Simulation summary

r²SCAN gives the (130) BaAg$_{2}$Au$_{3}$ surface [Cmcm, no. 63] (remark: perhaps lowered by a distortion) a γ$_{surf}$ of 0.71 J/m².

r2SCAN+rVV10 predicts that AgHgSe [C2/m] has a modulus of rigidity (G) of 10 GPa and a Young's modulus of elasticity of 26 GPa.